First-principles data

amorphous SiO2 with 4.1 OH per nm², etch step (*O)2Si(OH)2 + H2O(g) → (*O)Si(OH)3 + *OH (H2O breaking the Si-O back bond, with a neighbouring group of the surface as the proton's relay; once the site has reacted with 1 H2O), at the Si that starts bonded to O at 1.62, O at 1.63, O at 1.63 and O at 1.64 Å, whose 1.64 Å bond breaks, 1.45 nm² cell
functional: HSE06-D3(BJ)//r²SCAN+rVV10
remark: not checked against measurements; one patch of a glass that a learned potential made; one site of one small amorphous model; the surface is metastable, as it has a lower form
reactant adsorption energy (negative if bound): -0.73 eV
ΔE (separated reactants → product): -0.22 eV
energy of reaction from isolated reactants to product at the most favorable site sampled: -0.58 eV

hydroxylated wurtzite ZnO(0001) with 5.6 bridging OH/nm², reaction O-H* + Sn(NMe2)4 → O-Sn(NMe2)3* + HNMe2 (first ligand exchange), 1.08 nm² cell
functional: HSE06-D3(BJ)//r²SCAN+rVV10
remark: not checked against measurements; the polar slab has an unscreened field
adsorption energy before reaction (negative if bound): -2.38 eV
energy of reaction between isolated reactants and isolated products: -1.90 eV
reaction energy ΔE, separated reactants → separated products, at the most favorable site found: -2.24 eV
E(adsorbed products) − E(separated reactants), before desorption: -2.64 eV
energy required to desorb the gaseous product: 0.74 eV

otherwise H-covered Si(001) with a (2×1) reconstruction, reaction PH3(g) → PH2* + H* (dissociative adsorption) at neighbouring atoms of two dimers in one row (bare Si and bare Si), 2.36 nm² cell
functional: HSE06-D3(BJ)//r²SCAN+rVV10
remark: not checked against measurements
adsorption energy before reaction (negative if bound): -1.13 eV
reaction energy ΔE, separated reactants → product: -2.68 eV

uncovered amorphous InGaZnO4 surface, etch step *In + *OH + HF(g) → *In-F + H2O(g) (HF turning OH into H2O, with its F going to In; once the site has reacted with 1 HF), 1.16 nm² cell
functional: RPBE//r²SCAN+rVV10
remark: not checked against measurements; one patch of a glass that a learned potential made
adsorption energy before reaction (negative if bound): -0.17 eV
E_rxn, isolated reactants to isolated products: -0.13 eV
energy of the adsorbed products relative to the separated reactants, before desorption: -0.09 eV
E_des(product): -0.03 eV

H-covered Ge(110) surface, apart from the reacting sites, reaction GeH3CH3(g) → GeH2CH3* + H* (dissociative adsorption) at two bonded surface atoms (bare Ge and bare Ge), 1.36 nm² cell
functional: rev-vdW-DF2//r²SCAN+rVV10
remark: not checked against measurements
adsorption energy before reaction (negative if bound): -0.38 eV
reaction energy ΔE, separated reactants → product: -1.32 eV

bare RuAl(110), etch step NF3(g) → F (on 1 Ru) + NF2 (on 1 Ru) (NF3 breaking its N-F bond), 1.00 nm² cell
functional: r²SCAN+rVV10
remark: not checked against measurements; r2SCAN+rVV10's magnetism here may be an artefact
adsorption energy before reaction (negative if bound): -0.72 eV
ΔE_rxn (separated reactants → product): -2.69 eV

clean InP(001)-(2×4) in the mixed-dimer model, reaction AsH3(g) → AsH2* + H* (dissociative adsorption; AsH2 goes to the In atom and H to the P atom) at the two atoms of one dimer (bare In and bare P), 2.77 nm² cell
functional: ωB97M-V//r²SCAN+rVV10
remark: not checked against measurements
adsorption energy before reaction (negative if bound): -0.51 eV
reaction energy ΔE, separated reactants → product: -1.07 eV

clean GaP(001)-(2×4) in the mixed-dimer model, reaction Zn(CH3)2(g) → ZnCH3* + CH3* (dissociative adsorption; ZnCH3 goes to the P atom and CH3 to the Ga atom) at the two atoms of one dimer (bare Ga and bare P), 2.36 nm² cell
functional: ωB97M-V//r²SCAN+rVV10
remark: not checked against measurements
adsorption energy before reaction (negative if bound): -0.57 eV
reaction energy ΔE, separated reactants → product: -1.42 eV

Cl-terminated Si(001)-(2×1), reaction GeCl2(g) + Cl* → GeCl3* (insertion in a surface bond) at a surface Ge atom next to Si, 2.36 nm² cell
functional: HSE06-D3(BJ)//r²SCAN+rVV10 with a CCSD(T) cluster correction
remark: not checked against measurements
reactant adsorption energy (negative if bound): -0.40 eV
product energy relative to the isolated reactants: -0.77 eV

amorphous HfF4, ligand transfer F* + Si(CH3)4 → CH3* + SiF(CH3)3, which hands CH3 to a top Hf atom (originally bonded to 6 F), 1.39 nm² cell
functional: rev-vdW-DF2//r²SCAN+rVV10
remark: not checked against measurements; one site of one small amorphous model
adsorption energy before reaction (negative if bound): -0.38 eV
E_rxn, isolated reactants to isolated products: 0.71 eV
energy of the adsorbed products relative to the separated reactants, before desorption: -0.08 eV
E_des(product): 0.79 eV

β-Si3N4(0001) with surface group densities of 6.0 nm⁻² for NH2 and 6.0 nm⁻² for NH, etch step (*N)2(*NH)SiF + H2O(g) → (*N)2SiF(OH)···*NH2 (H2O adding across the Si-N back bond (to *NH); biaxially strained by +2%), 1.56 nm² cell
functional: HSE06-D3(BJ)//r²SCAN+rVV10
remark: not checked against measurements
reactant adsorption energy (negative if bound): -0.41 eV
ΔE (separated reactants → product): 0.61 eV

(100) surface of β-ZrF4, ligand transfer F* + BCl3 → Cl* + BFCl2, which hands Cl to a top Zr atom (originally bonded to 6 F; already with 2 Cl in place of as many F), 1.54 nm² cell
functional: r²SCAN+rVV10
remark: not checked against measurements
adsorption energy before reaction (negative if bound): -0.53 eV
energy of the adsorbed products relative to the separated reactants, before desorption: 0.27 eV

pristine NiO(100) surface, etch step CH3Cl(g) → CH3 (on 1 Ni) + Cl (on 1 Ni) (CH3Cl breaking its C-Cl bond), 1.38 nm² cell
functional: HSE06-D3(BJ)//r²SCAN+rVV10
remark: not checked against measurements; no Hubbard U
adsorption energy before reaction (negative if bound): -0.53 eV
ΔE_rxn (separated reactants → product): 1.19 eV

fluorinated α-Al2O3(0001), with 15.3 F per nm², ligand transfer F* + Hhfac → hfac* + HF, which hands hfac to a top Al atom (originally bonded to 3 O and 3 F), 1.37 nm² cell
functional: r²SCAN+rVV10
remark: not checked against measurements
adsorption energy before reaction (negative if bound): -0.53 eV
overall reaction energy for the lowest-energy surface structure found, separated reactants to separated products: 1.67 eV

clean InN(0001)-2×2 with In adatoms, reaction H2(g) → H* + H* (dissociative adsorption; H goes to the In adatom and H to the In rest atom) at an adatom and the nearest rest atom (bare In and bare In), 1.30 nm² cell
functional: RPBE//r²SCAN+rVV10
remark: not checked against measurements; its electronic state is in doubt
adsorption energy before reaction (negative if bound): 0.08 eV

Ir(111), with a quarter layer of O in fcc hollows (2×2), reaction Ru(EtCp)2 → C14H17Ru* + H* (dissociative adsorption), 1.02 nm² cell
functional: rev-vdW-DF2//r²SCAN+rVV10
remark: not checked against measurements
adsorption energy before reaction (negative if bound): -1.38 eV
reaction energy ΔE, separated reactants → product: -0.63 eV
reaction energy for the lowest-energy site found, from separated reactants to product: -0.83 eV

clean (110) face of Al0.5Ga0.5As, reaction AsH3(g) → AsH2* + H* (dissociative adsorption; AsH2 goes to the Ga atom and H to the As atom) at two bonded surface atoms (bare Ga and bare As), 1.36 nm² cell
functional: RPBE//r²SCAN+rVV10
remark: not checked against measurements; one random arrangement of the alloy
adsorption energy before reaction (negative if bound): -0.05 eV
reaction energy ΔE, separated reactants → product: -0.09 eV

uncovered monoclinic ZrO2 (-111), etch step *Zr + *OH + HBr(g) → *Zr-Br + H2O(g) (HBr turning OH into H2O; once the site has reacted with 1 HBr), 1.33 nm² cell
functional: ωB97M-V//r²SCAN+rVV10
remark: not checked against measurements
adsorption energy before reaction (negative if bound): -0.45 eV
E_rxn, isolated reactants to isolated products: -0.33 eV
energy of the adsorbed products relative to the separated reactants, before desorption: -0.80 eV
E_des(product): 0.47 eV

2×2 Ga adatom structure of clean GaN(0001), reaction H2O(g) → OH* + H* (dissociative adsorption; OH goes to the Ga rest atom and H to the Ga adatom) at an adatom and the nearest rest atom (bare Ga and bare Ga), 1.05 nm² cell
functional: rev-vdW-DF2//r²SCAN+rVV10
remark: not checked against measurements
adsorption energy before reaction (negative if bound): -1.14 eV
reaction energy ΔE, separated reactants → product: -1.48 eV

clean Si(001)-(2×1) with a single subsurface C dopant atom just under the site, reaction AsH3(g) → AsH2* + H* (dissociative adsorption) at the two atoms of one dimer (bare Si and bare Si), 2.36 nm² cell
functional: RPBE//r²SCAN+rVV10
remark: not checked against measurements
adsorption energy before reaction (negative if bound): -0.25 eV
reaction energy ΔE, separated reactants → product: -2.00 eV